WTi2S6 (P-31m) by DFT-LDA (remark: doubtful) → formation enthalpy -1.08 eV per atom